- TaCr2 (Fd-3m): r²SCAN density of states within about 0.4 eV of the Fermi energy 0.943 states/eV per atom
- Ga19P15Sb6Sn2 (Cm), near configuration: r²SCAN defect pairing energy (negative when pairing is favourable) 0.011 eV
- 1T-S2V (P-3m1), Br_S, sublattice concentration 1/18: PBEsol+DMFT highest long-lived on-site d-electron moment in the paramagnetic (PM) phase 0.538 μB, largest unscreened (instantaneous) d-shell local moment 1.882 μB
- HfTaAu (P4/nmm), (100) surface, 10.3 Å film: HSE WF 3.84 eV
- SnGeTe2 (Cm), (010) surface, 10.7 Å film: HSE EA 4.06 eV
- HPN2 (P212121), neutral N vacancy (2-fold site), 32-atom cell: DD-r²SCANH calculated HOMO-LUMO gap 3.113 eV, net μ_spin per cell 1 μB, highest spin moment of any atom 0.238 μB
- La2OSeF2 (R-3m), As substituting for Se, 1 in 6: DD-PBE0 (remark: doubtful: the run may have ended in a false, metastable or unconverged electronic or spin state) calculated widest DOS gap near the Fermi level E_F 2.013 eV, calculated HOMO-LUMO gap 0.000 eV, highest spin moment of any atom 0.333 μB
- CoNi4Sc5 (P4/mmm), (110) surface plane, slab thickness = 4.4 Å: HSE net spin moment 0.07 μB/atom
- Li2MnScSe4 (P2/m): r²SCAN a-axis lattice constant 6.535 Å, cell parameter along the b axis 3.808 Å, cell parameter along the c axis 6.726 Å
- Pb4SnSe2Te3 (Cm), neutral Te vacancy (next to 5 Pb and 1 Sn), 30-atom cell: SCAN0 calculated widest DOS gap near the Fermi level E_F 1.394 eV, calculated HOMO-LUMO gap 1.394 eV
- ZrTaW2C4 (P21/m), (010) surface, 7.8 Å film: HSE (remark: doubtful: it includes the strain energy of another functional's geometry) γ_surf 3.21 J m⁻²
- GeMo2Si7W2 (Cm), V_W× (next to 2 Ge and 8 Si), 36-atom cell, chemical potentials of the pure elements: rSCAN (remark: doubtful: it includes the strain energy of another functional's geometry) energy of formation 3.04 eV
- AgCs2F6Rh (Fm-3m), (110) surface plane, slab thickness = 12.4 Å: r²SCAN+SOC (remark: doubtful: it includes the strain energy of another functional's geometry) γ_surf 0.43 J m⁻²
- NbSi4Ti (C2/m), (001) surface plane, slab thickness = 21.5 Å: r²SCAN mean distance to the closest neighbouring atom 2.484 Å, slab thickness between the outermost nuclei 19.99 Å, min. internuclear distance 2.338 Å
- Ni2PdSi3 (P4mm), Sb_Si (site 1 of 6), sublattice concentration 1/24: r²SCAN+SOC density of states within about 0.4 eV of the Fermi energy 0.320 states/eV per atom
- CdCl6CsV (P312): GGA-PBEsol highest spin moment of any atom 1.767 μB